α-Al2O3 (R-3c, #167), point defect Nb(Al), in the q = +2 charge state by r2SCAN + T-matrix (remark: not checked against measurements; the defect's scattering is probably a little low; a charged defect's resonance can depend on the cell's size) → lowest phonon resonance frequency (sharp or broad resonance) in the scattering phase shifts 4.4 THz
wurtzite AlN, point defect Co(Al), neutral defect with 4 unpaired electrons by r2SCAN + T-matrix (remark: not checked against measurements; leaves out scattering by the defect's spin or reorientation) → lowest phonon resonance frequency (sharp or broad resonance) in the scattering phase shifts 4.8 THz
4H-SiC, point defect Te(C), polytype 4H, cubic (k) C lattice site, charge state 0 by r2SCAN + T-matrix (remark: not checked against measurements) → lowest phonon resonance frequency (sharp or broad resonance) in the scattering phase shifts 4.0 THz
zincblende InP, point defect Pt(i), charge state q = 0 by r2SCAN + T-matrix (remark: not checked against measurements; rough, as an atom is too loosely held to be harmonic) → lowest phonon resonance frequency (sharp or broad resonance) in the scattering phase shifts 0.58 THz
zincblende Ge0.5Si0.5, point defect P(i), ordered structure, +1 charge state by r2SCAN + T-matrix (remark: not checked against measurements; the real, disordered material conducts heat much less well; rough, as an atom is too loosely held to be harmonic) → lowest phonon resonance frequency (sharp or broad resonance) in the scattering phase shifts 1.5 THz
BN (F-43m, #216), point defect As(N), in the q = +2 charge state by r2SCAN + T-matrix (remark: not checked against measurements; the defect's scattering is probably a little low; a charged defect's resonance can depend on the cell's size; rough, as its electronic state depends on the k-points; the force constants are rough) → lowest phonon resonance frequency (sharp or broad resonance) in the scattering phase shifts 6.6 THz
C (Fd-3m, #227), point defect Be(C), defect charge +1, spin magnetic moment 3 μB by r2SCAN + T-matrix (remark: not checked against measurements; leaves out scattering by the defect's spin or reorientation) → lowest phonon resonance frequency (sharp or broad resonance) in the scattering phase shifts 15 THz
zinc-blende GaSb (F-43m), Si on Sb's site, charge -1 by r2SCAN + T-matrix (remark: not checked against measurements; the defect's scattering is probably a little low; a charged defect's resonance can depend on the cell's size) → lowest phonon resonance frequency (sharp or broad resonance) in the scattering phase shifts 2.7 THz
wurtzite GaN (P63mc, #186), point defect Bi(Ga), in the q = +2 charge state by PBEsol (partly with r2SCAN force constants) + T-matrix (remark: not checked against measurements; the defect's scattering is probably a little low; a charged defect's resonance can depend on the cell's size; from a small supercell, whose images affect the defect strongly) → lowest phonon resonance frequency (sharp or broad resonance) in the scattering phase shifts 2.9 THz
β-Ga2O3, point defect Cu(Ga), charge-neutral, spin S = 2/2, on the Ga(oct) sublattice by r2SCAN + T-matrix (remark: not checked against measurements; leaves out scattering by the defect's spin or reorientation) → lowest phonon resonance frequency (sharp or broad resonance) in the scattering phase shifts 5.1 THz
Si-I, point defect Ta(Si), defect charge -1, spin magnetic moment 2 μB by r2SCAN + T-matrix (remark: not checked against measurements; leaves out scattering by the defect's spin or reorientation) → lowest phonon resonance frequency (sharp or broad resonance) in the scattering phase shifts 2.1 THz
cassiterite (SnO2), point defect Na(Sn), in the q = -3 charge state by r2SCAN + T-matrix (remark: not checked against measurements; the defect's scattering is probably a little low; a charged defect's resonance can depend on the cell's size; the change in the bonds probably reaches beyond the atoms calculated) → lowest phonon resonance frequency (sharp or broad resonance) in the scattering phase shifts 3.0 THz
wurtzite InN (P63mc, #186), point defect As(N), charge state q = 0 by r2SCAN + T-matrix (remark: not checked against measurements) → lowest phonon resonance frequency (sharp or broad resonance) in the scattering phase shifts 2.0 THz
β-Si3N4 (P63/m), Ge on Si's site, neutral by r2SCAN + T-matrix (remark: not checked against measurements; this method makes the pure crystal's conductivity far too high) → lowest phonon resonance frequency (sharp or broad resonance) in the scattering phase shifts 9.1 THz